Simulation summary

the reaction Rh(acac)3* → Rh(CH3C(O)CHC(CH2)O)(acac)2* + H* on Rh(111) precovered with 3.2 C2H5 per nm², 1.57 nm² cell, acac: acetylacetonate by harmonic transition-state theory on r2SCAN+rVV10//rev-vdW-DF2 (remark: the same calculation in rev-vdW-DF2 missed its lab check on clean surfaces' barriers; the slab's lower magnetic state isn't used; may be too fast, as any rise to the separated fragments isn't counted) → log₁₀ of the forward rate constant kf (s⁻¹) at 200 °C 9.7, log₁₀ of the forward rate constant kf (s⁻¹) at 300 °C 10.3, log₁₀ of the forward rate constant kf (s⁻¹) at 400 °C 10.7
dissociation of adsorbed CH3CH2I into CH3CHI* and H* on Ru(0001) bearing 1.3 hexafluoroacetylacetonate per nm², 1.59 nm² cell, hfac: hexafluoroacetylacetonate by harmonic transition-state theory on r2SCAN+rVV10//rev-vdW-DF2 (remark: the same calculation in rev-vdW-DF2 missed its lab check on clean surfaces' barriers; only an estimate, as no saddle converged; further bonds break past the saddle) → log₁₀ of the forward rate constant kf (s⁻¹) at 200 °C 7.3, log₁₀ of the forward rate constant kf (s⁻¹) at 300 °C 8.2, log₁₀ of the forward rate constant kf (s⁻¹) at 400 °C 8.8, log10 of the reverse rate constant in s⁻¹ at 300 °C, per site at unit coverages 5.0
the reaction Ir(CH2CHCHCH2)(Cp)* → Ir(CH2CHCCH2)(Cp)* + H* on Ir(211) precovered with 7.7 O per nm², 1.82 nm² cell by harmonic transition-state theory on rev-vdW-DF2 (remark: this method missed its lab check on clean surfaces' barriers; the barrier may be too high, as the path starts above the reactants' lowest state; may be too fast, as any rise to the separated fragments isn't counted) → log₁₀ of the forward rate constant kf (s⁻¹) at 200 °C -0.6, log₁₀ of the forward rate constant kf (s⁻¹) at 300 °C 1.7, log₁₀ of the forward rate constant kf (s⁻¹) at 400 °C 3.4, log10 of the reactive sticking probability at 300 °C, assuming no blocking by the layer 0.0
surface reaction MoF6(ads) + Si(ads) → MoF5(ads) + SiF(ads) on Mo(321) bearing 5.4 preadsorbed Si per nm², 1.11 nm² cell by harmonic transition-state theory on rev-vdW-DF2 (remark: this method missed its lab check on clean surfaces' barriers; the barrier may be too low, as DFT didn't follow the whole path; DFT didn't follow the whole path; may be too fast, as any rise to the separated fragments isn't counted) → log₁₀(k1/s⁻¹), forward step, per site with θ = 1 for each adsorbed reactant, T = 200 °C 7.3, log₁₀(k1/s⁻¹), forward step, per site with θ = 1 for each adsorbed reactant, T = 300 °C 8.2, log₁₀(k1/s⁻¹), forward step, per site with θ = 1 for each adsorbed reactant, T = 400 °C 8.9
reaction Ni(EtCp)2* → Ni(EtCp)* + (EtCp)* on Al/Ni-terminated NiAl(110) precovered with 21.9 Ni per nm², 1.64 nm² cell by harmonic transition-state theory on RPBE//rev-vdW-DF2 (remark: the program warned about an electronic state; may include the slab's own magnetism; the path may rise further; only an estimate, as no saddle converged; may be too fast, as any rise to the separated fragments isn't counted) → log₁₀ of the forward rate constant kf (s⁻¹) at 200 °C -2.2, log₁₀ of the forward rate constant kf (s⁻¹) at 300 °C 0.4, log₁₀ of the forward rate constant kf (s⁻¹) at 400 °C 2.2
reaction Al(CH3CH(CH2)CH3)3* → Al(CH3CH(CH2)CH3)2* + CH3CH(CH2)CH3* on Al-terminated RuAl(100) precovered with 1.9 tmm per nm², 1.61 nm² cell, tmm: trimethylenemethane by harmonic transition-state theory on rev-vdW-DF2 (remark: this method missed its lab check on clean surfaces' barriers; may be too fast, as any rise to the separated fragments isn't counted) → log₁₀ of the forward rate constant kf (s⁻¹) at 200 °C 3.2, log₁₀ of the forward rate constant kf (s⁻¹) at 300 °C 4.6, log₁₀ of the forward rate constant kf (s⁻¹) at 400 °C 5.7
reaction Co(tmeda)Cl2* → Co(tmeda)Cl* + Cl* on Si-terminated CoSi2(111) precovered with 8.1 H per nm², 1.49 nm² cell, tmeda: tetramethylethylenediamine by harmonic transition-state theory on optB88-vdW//rev-vdW-DF2 (remark: the same calculation in rev-vdW-DF2 missed its lab check on clean surfaces' barriers; an adsorbed state may be short-lived; it may split as it lands; the layer has a lower arrangement that the search missed; the barrier may be far too high, as the path may not begin at the reactant's lowest pose; the barrier may be far too high, as the top wasn't joined to the reactant; no saddle, as the path falls straight to the products; may be too fast, as any rise to the separated fragments isn't counted) → log₁₀ of the forward rate constant kf (s⁻¹) at 200 °C 8.4, log₁₀ of the forward rate constant kf (s⁻¹) at 300 °C 9.0, log₁₀ of the forward rate constant kf (s⁻¹) at 400 °C 9.4
CH3CH(ads) → CH3(ads) + CH(ads) on Mo/Si-terminated t-MoSi2(110) by harmonic transition-state theory on r2SCAN+rVV10//rev-vdW-DF2 (remark: the same calculation in rev-vdW-DF2 missed its lab check on barriers) → log₁₀ of the forward rate constant kf (s⁻¹) at 200 °C 3.4, log₁₀ of the forward rate constant kf (s⁻¹) at 300 °C 5.1, log₁₀ of the forward rate constant kf (s⁻¹) at 400 °C 6.3, log10 of the reverse rate constant in s⁻¹ at 300 °C, per site at unit coverages -0.3
CH3CHCH2* → CH2CHCH2* + H* on Pt(111) by harmonic transition-state theory on r2SCAN+rVV10//rev-vdW-DF2 (remark: the same calculation in rev-vdW-DF2 missed its lab check on barriers) → log₁₀ of the forward rate constant kf (s⁻¹) at 200 °C 6.3, log₁₀ of the forward rate constant kf (s⁻¹) at 300 °C 7.4, log₁₀ of the forward rate constant kf (s⁻¹) at 400 °C 8.2, log10 of the reverse rate constant in s⁻¹ at 300 °C, per site at unit coverages 4.2, log10 of the fraction of gas-phase collisions with the surface that lead to reaction at 300 °C 0.0
reaction Al(CH3CH(CH2)CH3)* → Al* + CH3CH(CH2)CH3* on Al/Cu-terminated θ-CuAl2(101) by harmonic transition-state theory on r2SCAN+rVV10//rev-vdW-DF2 (remark: the same calculation in rev-vdW-DF2 missed its lab check on barriers) → log₁₀ of the forward rate constant kf (s⁻¹) at 200 °C 4.1, log₁₀ of the forward rate constant kf (s⁻¹) at 300 °C 5.5, log₁₀ of the forward rate constant kf (s⁻¹) at 400 °C 6.6, log10 of the reverse rate constant in s⁻¹ at 300 °C, per site at unit coverages 5.5
C54-TiSi2(111) surface step TiI4(a) → TiI3(a) + I(a) (Si-terminated, 8.8 CH3/nm² preadsorbed), 1.36 nm² cell by harmonic transition-state theory on RPBE//rev-vdW-DF2 (remark: the surface itself rearranges; the layer rearranges into a higher form than its reference, and a lower one may exist; may include a further rebuilding of the surface; may be too fast, as any rise to the separated fragments isn't counted; the reactant is unbound in this method, so this means little) → log₁₀ of the forward rate constant kf (s⁻¹) at 200 °C -11.5, log₁₀ of the forward rate constant kf (s⁻¹) at 300 °C -7.4, log₁₀ of the forward rate constant kf (s⁻¹) at 400 °C -4.5
CH3OH(ads) → CH3(ads) + OH(ads) on mixed-terminated (Si/Ti) Ti5Si3(0001) by harmonic transition-state theory on r2SCAN+rVV10//rev-vdW-DF2 (remark: the same calculation in rev-vdW-DF2 missed its lab check on barriers; run without spin, with rev-vdW-DF2's change with spin added; the program warned about an electronic state) → log₁₀ of the forward rate constant kf (s⁻¹) at 200 °C 5.6, log₁₀ of the forward rate constant kf (s⁻¹) at 300 °C 6.9, log₁₀ of the forward rate constant kf (s⁻¹) at 400 °C 7.8, log10 of the reverse rate constant in s⁻¹ at 300 °C, per site at unit coverages -22.4, log10 of the fraction of gas-phase collisions with the surface that lead to reaction at 300 °C -0.1